Simulation summary

Within LDA, ordered Mg0.25Cd0.5Zn0.25S (Pm) (+2.4% (001) biaxial strain) is found to have a volume of 22.4 Å³/atom. A sheet of InBiPBr (on the lattice of InBiPCl) was studied in GGA-PBEsol (remark: doubtful), where its work function equals 4.81 eV. ordered Cd0.5Zn0.5S (P3m1) (uniaxial strain ε = -2.4% along [0001]) was studied in HSE06@PBE, where its calculated band gap equals 2.55 eV. Within LDA, AgRbGeF6 (P3m1) (+1.6% uniaxial deformation along [0001], cell otherwise fixed) (remark: doubtful: it relaxed to a cell whose proportions differ from the given one's by over 8%) is found to have an energy relative to the unstrained cell of 0.339 meV/atom and a uniaxial stress, positive in tension of 0.453 GPa. SnEuN2 (P3m1) (under biaxial strain of +1.6% in the (0001) plane, other dimensions fixed) was studied in r²SCAN (remark: doubtful), where its spin polarisation near the Fermi level equals 82.76 %. Within PBE+D3(BJ), ReSeTe (P63mc) is found to have a density of 10.27 g/cm³, a mean distance to the nearest neighbour of 2.583 Å, a lattice constant a of 3.321 Å, a lattice constant c of 13.29 Å and a mean distance from the Re site to its 6 nearest neighbours of 2.625 Å. Within HSE, AlAuSSe (Pmm2) is found to have a calculated band gap of 0.48 eV. Within GGA-PBE, silicon(IV) oxide (P6222) is found to have an energy relative to the P6422 structure of 0.00 meV/atom.